Simulation summary

BaTiO3 in Amm2 / rSCAN (remark: doubtful: it includes the strain energy of another functional's geometry) / relative total energy (Pm-3m phase taken as zero) -1.75 meV per atom
YAlO3 in Imma / DFT (PBEsol) (remark: doubtful: it includes the strain energy of another functional's geometry) / relative total energy (Pm-3m phase taken as zero) -105.5 meV per atom